We ran DFT (PBEsol) on orthorhombic La3AlO6 [Cmc21, orthorhombic] and found that its calculated bandgap energy is 4.19 eV.

When a 2D form of ZnPbCl6 is calculated with DFT (r2SCAN), the electron band mass is 1.79 m₀.

We ran PBE+D3 on a 2D form of rhombohedral Sb2Se2Te [R3m, rhombohedral] (3-layer slab) (remark: doubtful: the gap is so narrow that the bands may be crossed or inverted) and found that its calculated minimum direct band gap is 0.132 eV.

We ran DFT (PBEsol) on the (001) facet of tetragonal RuIn3 [P42/mnm, tetragonal] (7.2-Å-thick slab) and found that its surface formation energy is 1.48 J/m².